Be<sub>2</sub>CoV in #139, no spin; r2SCAN meta-GGA; density: 5.56 g/cm³; cohesive energy: 4.28 eV/atom; states at Fermi level: 1.19 per eV per atom